With transition-state theory on PBEsol with r2SCAN+rVV10's prefactor, we obtain for an adsorbed Au monomer on Mo(110) stretched biaxially by 3% (remark: not checked against measurements) a rate per path of hopping in the easiest direction (25 °C) of 8.1e+07 s⁻¹, a rate per path of hopping in the easiest direction (100 °C) of 5.2e+08 s⁻¹, a rate per path of hopping in the easiest direction (250 °C) of 4.4e+09 s⁻¹ and a rate per path of hopping in the easiest direction (400 °C) of 1.4e+10 s⁻¹.
Calculations on a single Co adatom on the Cu(100) surface whose outermost layer is one-quarter Ga with transition-state theory on RPBE with r2SCAN+rVV10's prefactor (remark: not checked against measurements; the added element's arrangement is assumed) yield a rate per path of hopping in the easiest direction (25 °C) of 110 s⁻¹, a rate per path of hopping in the easiest direction (100 °C) of 15000 s⁻¹, a rate per path of hopping in the easiest direction (250 °C) of 3.8e+06 s⁻¹ and a rate per path of hopping in the easiest direction (400 °C) of 8.3e+07 s⁻¹.
Calculations on a single W adatom on the Ta(110) surface whose outermost layer is one-quarter Cr with transition-state theory on RPBE with PBEsol's prefactor (remark: not checked against measurements; the added element's arrangement is assumed) yield a rate per path of hopping in the easiest direction (25 °C) of 8.3e-17 s⁻¹, a rate per path of hopping in the easiest direction (100 °C) of 4.2e-11 s⁻¹, a rate per path of hopping in the easiest direction (250 °C) of 0.00014 s⁻¹ and a rate per path of hopping in the easiest direction (400 °C) of 0.55 s⁻¹.
Calculations on a lone Ir ad-atom on V(110) with transition-state theory on PBEsol (remark: the same calculation in r2SCAN+rVV10 missed its lab check on barriers) yield a rate per path of hopping in the easiest direction (25 °C) of 11000 s⁻¹, a rate per path of hopping in the easiest direction (100 °C) of 460000 s⁻¹, a rate per path of hopping in the easiest direction (250 °C) of 3.3e+07 s⁻¹ and a rate per path of hopping in the easiest direction (400 °C) of 3.6e+08 s⁻¹.
Calculations on an isolated Mn atom on TiN(111) precovered with 1 ML of NH at the next-layer N positions with transition-state theory on RPBE with r2SCAN+rVV10's prefactor (remark: the same calculation in r2SCAN+rVV10 missed its lab check on barriers; functionals disagree on its spin; an idealized termination) yield a rate per path of hopping in the easiest direction (25 °C) of 410 s⁻¹, a rate per path of hopping in the easiest direction (100 °C) of 43000 s⁻¹, a rate per path of hopping in the easiest direction (250 °C) of 8.5e+06 s⁻¹ and a rate per path of hopping in the easiest direction (400 °C) of 1.6e+08 s⁻¹.
With transition-state theory on rev-vdW-DF2 with r2SCAN+rVV10's prefactor, we obtain for a lone Fe adatom on an octahedrally coordinated (1T) PtSe$_2$ monolayer (remark: the same calculation in r2SCAN+rVV10 missed its lab check on barriers) a rate per path of hopping in the easiest direction (25 °C) of 3000 s⁻¹, a rate per path of hopping in the easiest direction (100 °C) of 200000 s⁻¹, a rate per path of hopping in the easiest direction (250 °C) of 2.4e+07 s⁻¹ and a rate per path of hopping in the easiest direction (400 °C) of 3.4e+08 s⁻¹.
Calculations on a single W adatom on monolayer h-BN under 1.5% of biaxial tension with transition-state theory on r2SCAN+rVV10 (remark: this method missed its lab check on barriers; the search for paths was incomplete; functionals disagree on its spin; the prefactor is assumed, and may be tenfold off; only a scale, as the barrier is under 3 kT) yield a rate per path of hopping in the easiest direction (25 °C) of 3.7e+12 s⁻¹, a rate per path of hopping in the easiest direction (100 °C) of 5.2e+12 s⁻¹, a rate per path of hopping in the easiest direction (250 °C) of 8.2e+12 s⁻¹ and a rate per path of hopping in the easiest direction (400 °C) of 1.1e+13 s⁻¹.
With transition-state theory on rev-vdW-DF2 with r2SCAN+rVV10's prefactor, we obtain for a single Pd adatom on bare CoSi2(111), ending in a Si-Co-Si trilayer (remark: the same calculation in r2SCAN+rVV10 missed its lab check on barriers) a rate per path of hopping in the easiest direction (25 °C) of 6.2e-05 s⁻¹, a rate per path of hopping in the easiest direction (100 °C) of 0.16 s⁻¹, a rate per path of hopping in the easiest direction (250 °C) of 1200 s⁻¹ and a rate per path of hopping in the easiest direction (400 °C) of 170000 s⁻¹.
Calculations on a Cl adatom on bare GaAs(110) with transition-state theory on PBEsol with r2SCAN+rVV10's prefactor (remark: the same calculation in r2SCAN+rVV10 missed its lab check on barriers) yield a rate per path of hopping in the easiest direction (25 °C) of 720 s⁻¹, a rate per path of hopping in the easiest direction (100 °C) of 61000 s⁻¹, a rate per path of hopping in the easiest direction (250 °C) of 9.8e+06 s⁻¹ and a rate per path of hopping in the easiest direction (400 °C) of 1.6e+08 s⁻¹.
With transition-state theory on RPBE with r2SCAN+rVV10's prefactor, we obtain for a lone Au ad-atom on Rh(100) (remark: the same calculation in r2SCAN+rVV10 missed its lab check on barriers) a rate per path of hopping in the easiest direction (25 °C) of 24000 s⁻¹, a rate per path of hopping in the easiest direction (100 °C) of 910000 s⁻¹, a rate per path of hopping in the easiest direction (250 °C) of 5.9e+07 s⁻¹ and a rate per path of hopping in the easiest direction (400 °C) of 5.9e+08 s⁻¹.
Calculations on a lone Cu ad-atom on Ti(0001) with transition-state theory on RPBE with PBEsol's prefactor (remark: the same calculation in r2SCAN+rVV10 missed its lab check on barriers; only a scale, as the barrier is under 3 kT) yield a rate per path of hopping in the easiest direction (25 °C) of 7.4e+11 s⁻¹.
With transition-state theory on PBEsol with r2SCAN+rVV10's prefactor, we obtain for a single V adatom on Pt(111) (remark: the same calculation in r2SCAN+rVV10 missed its lab check on barriers; functionals disagree on its spin) a rate per path of hopping in the easiest direction (25 °C) of 530000 s⁻¹, a rate per path of hopping in the easiest direction (100 °C) of 1.2e+07 s⁻¹, a rate per path of hopping in the easiest direction (250 °C) of 4.3e+08 s⁻¹ and a rate per path of hopping in the easiest direction (400 °C) of 3.2e+09 s⁻¹.
Calculations on a single Nb adatom on bare WC(0001), ending in W with transition-state theory on r2SCAN+rVV10 (remark: this method missed its lab check on barriers) yield a rate per path of hopping in the easiest direction (25 °C) of 530000 s⁻¹, a rate per path of hopping in the easiest direction (100 °C) of 1.2e+07 s⁻¹, a rate per path of hopping in the easiest direction (250 °C) of 4.2e+08 s⁻¹ and a rate per path of hopping in the easiest direction (400 °C) of 3.1e+09 s⁻¹.
Calculations on a single Ga adatom on Ru(0001) with transition-state theory on PBEsol with r2SCAN+rVV10's prefactor (remark: the same calculation in r2SCAN+rVV10 missed its lab check on barriers; only a scale, as the barrier is under 3 kT) yield a rate per path of hopping in the easiest direction (400 °C) of 1.6e+11 s⁻¹.
With transition-state theory on HSE06//r2SCAN+rVV10 with r2SCAN+rVV10's prefactor, we obtain for a single Ir adatom on monolayer WS$_2$ (remark: the same calculation in r2SCAN+rVV10 missed its lab check on barriers) a rate per path of hopping in the easiest direction (25 °C) of 0.0018 s⁻¹, a rate per path of hopping in the easiest direction (100 °C) of 2.6 s⁻¹, a rate per path of hopping in the easiest direction (250 °C) of 11000 s⁻¹ and a rate per path of hopping in the easiest direction (400 °C) of 1.1e+06 s⁻¹.
With transition-state theory on PBEsol with r2SCAN+rVV10's prefactor, we obtain for a single Os adatom on Ir(100) (remark: the same calculation in r2SCAN+rVV10 missed its lab check on barriers) a rate per path of hopping in the easiest direction (25 °C) of 1.1e-12 s⁻¹, a rate per path of hopping in the easiest direction (100 °C) of 8.3e-08 s⁻¹, a rate per path of hopping in the easiest direction (250 °C) of 0.030 s⁻¹ and a rate per path of hopping in the easiest direction (400 °C) of 37 s⁻¹.
Calculations on a single Ru adatom on monolayer WSe2 under 1.5% of biaxial tension with transition-state theory on PBEsol with r2SCAN+rVV10's prefactor (remark: the same calculation in r2SCAN+rVV10 missed its lab check on barriers) yield a rate per path of hopping in the easiest direction (25 °C) of 4.7e-09 s⁻¹, a rate per path of hopping in the easiest direction (100 °C) of 0.00010 s⁻¹, a rate per path of hopping in the easiest direction (250 °C) of 8.7 s⁻¹ and a rate per path of hopping in the easiest direction (400 °C) of 4800 s⁻¹.
Calculations on a single Pd adatom on bare α-Al2O3(0001) with transition-state theory on rev-vdW-DF2 with r2SCAN+rVV10's prefactor (remark: the same calculation in r2SCAN+rVV10 missed its lab check on barriers) yield a rate per path of hopping in the easiest direction (25 °C) of 1.7e+08 s⁻¹, a rate per path of hopping in the easiest direction (100 °C) of 1.2e+09 s⁻¹, a rate per path of hopping in the easiest direction (250 °C) of 1.1e+10 s⁻¹ and a rate per path of hopping in the easiest direction (400 °C) of 3.7e+10 s⁻¹.
With transition-state theory on RPBE with r2SCAN+rVV10's prefactor, we obtain for a lone P ad-atom on Os(0001) (remark: the same calculation in r2SCAN+rVV10 missed its lab check on barriers) a rate per path of hopping in the easiest direction (25 °C) of 23000 s⁻¹, a rate per path of hopping in the easiest direction (100 °C) of 1.1e+06 s⁻¹, a rate per path of hopping in the easiest direction (250 °C) of 9.8e+07 s⁻¹ and a rate per path of hopping in the easiest direction (400 °C) of 1.2e+09 s⁻¹.
With transition-state theory on PBEsol with r2SCAN+rVV10's prefactor, we obtain for a single H adatom on Al(110) (remark: the same calculation in r2SCAN+rVV10 missed its lab check on barriers) a rate per path of hopping in the easiest direction (25 °C) of 1e+10 s⁻¹, a rate per path of hopping in the easiest direction (100 °C) of 4e+10 s⁻¹, a rate per path of hopping in the easiest direction (250 °C) of 1.9e+11 s⁻¹ and a rate per path of hopping in the easiest direction (400 °C) of 4.8e+11 s⁻¹.
With transition-state theory on PBEsol with r2SCAN+rVV10's prefactor, we obtain for an adsorbed W monomer on compressively strained Ag(111) (1.5%, biaxial) (remark: not checked against measurements; only a scale, as the barrier is under 3 kT) a rate per path of hopping in the easiest direction (25 °C) of 3e+11 s⁻¹, a rate per path of hopping in the easiest direction (100 °C) of 3.9e+11 s⁻¹, a rate per path of hopping in the easiest direction (250 °C) of 5.1e+11 s⁻¹ and a rate per path of hopping in the easiest direction (400 °C) of 5.9e+11 s⁻¹.
With transition-state theory on RPBE with rev-vdW-DF2's prefactor, we obtain for a Bi adatom on bare RuAl(110) (remark: the same calculation in r2SCAN+rVV10 missed its lab check on barriers) a rate per path of hopping in the easiest direction (25 °C) of 5700 s⁻¹, a rate per path of hopping in the easiest direction (100 °C) of 280000 s⁻¹, a rate per path of hopping in the easiest direction (250 °C) of 2.4e+07 s⁻¹ and a rate per path of hopping in the easiest direction (400 °C) of 2.8e+08 s⁻¹.
Calculations on a single B atom adsorbed on clean orthorhombic NiSi(010) (Pnma axes, b shortest) with transition-state theory on RPBE with r2SCAN+rVV10's prefactor (remark: the same calculation in r2SCAN+rVV10 missed its lab check on barriers; it lies within the top layers, so is no ordinary adatom; probably depends on the cell's size; the thin slab distorts; the surface is metastable, as it has a lower form) yield a rate per path of hopping in the easiest direction (25 °C) of 0.00041 s⁻¹, a rate per path of hopping in the easiest direction (100 °C) of 0.82 s⁻¹, a rate per path of hopping in the easiest direction (250 °C) of 4800 s⁻¹ and a rate per path of hopping in the easiest direction (400 °C) of 600000 s⁻¹.
With transition-state theory on RPBE with PBEsol's prefactor, we obtain for a lone Sn ad-atom on W(211) (remark: the same calculation in r2SCAN+rVV10 missed its lab check on barriers) a rate per path of hopping in the easiest direction (25 °C) of 1.5e+07 s⁻¹, a rate per path of hopping in the easiest direction (100 °C) of 1.6e+08 s⁻¹, a rate per path of hopping in the easiest direction (250 °C) of 2.3e+09 s⁻¹ and a rate per path of hopping in the easiest direction (400 °C) of 1e+10 s⁻¹.